Computed values

orthorhombic W2Ba4Na2O11 [Amm2] was studied in r2SCAN + SOC, where its r2SCAN+SOC band gap equals 3.76 eV.

Within r2SCAN + SOC, triclinic C11H11NO3 [P-1] is found to have a r2SCAN+SOC band gap of 2.57 eV.